DFT results

| Compound | Symmetry | Method | Result | measured |
|---|---|---|---|---|
| CrPd3 | I4/mmm | DFT-r2SCAN | resistivity times mean free path along worst axis 12.0 ×10⁻¹⁶ Ω m² | - |
| Zr3TaCo8 | #160 | DFT-r2SCAN | formation energy -0.2 eV/atom | - |
| SrAu3Si2 | #12 | DFT-r2SCAN | width of hyperbolic range 0.00 eV; mean interband ε2 from 800 to 2500 nm 34 | - |
| TlF3 | #204 | DFT-r2SCAN | energy above hull 51 meV/atom; cohesive energy 3.13 eV/atom; density 6.20 g/cm³; formation energy with spin-orbit coupling -1.921 eV/atom | TlF3 (Pnma): density = 8.65 g/cm³ (298 K), formation enthalpy = -573.2 kJ/mol (298 K) |
| FrPb2Cl5 | #140 | r²SCAN shifted to the HSE06 gap + spin-orbit coupling | refractive index at 589 nm (across c) 2.14; refractive index at 589 nm (along c) 2.05 | - |
| C15 TaCo2 | Fd-3m | DFT-r2SCAN | states at the Fermi level 0.68 per eV per atom | - |
| CaLaNi2In4 | #38 | DFT-r2SCAN | formation energy -0.5 eV/atom | - |
| SrMg9Au2 | #141 | DFT-r2SCAN | width of hyperbolic range 0.00 eV; mean interband ε2 from 800 to 2500 nm 58 | - |
| Cs3Pb4Cl12 | Im-3 | r²SCAN+rVV10 | unscreened plasma energy of free electrons 1.82 eV; lowest plasmon 0.96 eV; interband onset 2.79 eV; width of clear window above plasmon 1.83 eV; sunlight absorbed by an opaque piece 85 %; daylight through a 10 nm film 92 % | - |
| Cs2ScPu3O12 | #166 | r²SCAN shifted to the HSE06 gap | refractive index at 589 nm (across c) 2.41; refractive index at 589 nm (along c) 2.18 | - |
| Cu2Ag5Au5 | C2/m | DFT-r2SCAN | absorption of a small sphere in water (400 to 700 nm) 36 μm²/μm³; absorption of a small sphere in water (700 to 1350 nm) 0.85 μm²/μm³ | - |
| Sc2FeRh9 | #123 | DFT-r2SCAN | formation energy -0.5 eV/atom | - |